## pristine rutile SnO2(110), surface Sn atom (bonded to 5 O, and to O of the adsorbate; 1.5 Å below the adsorbate-free surface's top heavy atom; one of 2 alike) beside reacted HCOOH (split into CHO2 (on Sn) and H (on O)), surface concentration Γ = 0.78 nm⁻²
HSE06 ΔSCF on r2SCAN+rVV10 geometries results
remark: its lab check passed, but had no case like this; its calibration, in a metal, may not carry over; other products may be lower
BE(Sn 3d5/2) relative to E_vac of the surface prior to adsorption (single-line experimental calibration): 493.58 eV

## clean TiN(100) slab, Sn atom (in C6H18N3Sn; bonded to 3 N) of the adsorbed product of the step Sn(NMe2)4 → Sn(NMe2)3* + NMe2*, surface concentration Γ = 0.86 nm⁻²
RPBE ΔSCF on r2SCAN+rVV10 geometries results
remark: its lab check passed, but had no case like this; its calibration, in a metal, may not carry over; the product may have lower forms
BE(Sn 3d5/2) relative to the Fermi edge with single-line experimental calibration: 486.66 eV